free pair of neutral sulfur and vanadium atoms, lowest state found, referenced to the free atoms by scalar-relativistic PBE0 (remark: not checked against measurements) → interaction energy (1.1 Å apart) 41.73 eV, interaction energy (1.2 Å apart) 26.32 eV, interaction energy (1.3 Å apart) 15.70 eV, interaction energy (1.4 Å apart) 8.376 eV, interaction energy (1.5 Å apart) 3.381 eV, interaction energy (1.6 Å apart) 0.034 eV